compound  space group  system  method  formation enthalpy [eV atom⁻¹]  experimental value
Ti-Mo-Pt compound TiMo8Pt  P2/m  without spin polarization  PBE  -0.13  -
Li2MnS2  P-3m1  -  r2SCAN  -1.30  -
FOSm  P63mc  -  vdW-DF-cx  -3.77  -
tantalum carbide (TaC)  P63/mmc  -  PBE  -0.25  TaC (cubic, Fm-3m): formation enthalpy -142.7 kJ/mol (298 K)
La3CI2  C2/m  -  r2SCAN+rVV10  -0.99  -
ThZrO4  P4/mmm  -  r2SCAN  -3.84  -
titanium zinc nitride (Ti2ZnN)  P63/mmc  -  r2SCAN  -1.14  -
tungsten chloride (WCl3)  Pm-3m  -  r2SCAN+rVV10  -0.66  -